First-principles data

1. low-density amorphous InGaZnO4 (4.75 g/cm³), Ga atom (bonded to 4 O at 1.81 to 1.95 Å) (the lower in coupling of 2 such), defect-free, quenched sample 4: r²SCAN with semicore states (remark: such values missed their lab check; a learned potential made the glass) quadrupole coupling C_Q of ⁷¹Ga 24.1 MHz
2. amorphous 1:3:2 indium-gallium-zinc oxide, Ga atom (bonded to 4 O at 1.86 to 1.90 Å), defect-free, quenched sample 3: LAK on r²SCAN geometries (remark: such values missed their lab check; a learned potential made the glass) quadrupole coupling C_Q of ⁷¹Ga 28.3 MHz
3. Ga2O3 (amorphous), Ga atom (bonded to 5 O; 3.40 Å from the defect) at interstitial H (charge -1; as a hydroxyl; nearest metals Ga at 2.4 Å, Ga at 2.4 Å, Ga at 2.8 Å, Ga at 3.2 Å and Ga at 3.4 Å): HSE06 on r²SCAN geometries (remark: such values missed their lab check; a learned potential made the glass; metals trap two of the electrons, and in HSE06 such forms are almost never as stable as charge +1; includes a lasting rearrangement of the glass) quadrupole coupling C_Q of ⁷¹Ga -24.2 MHz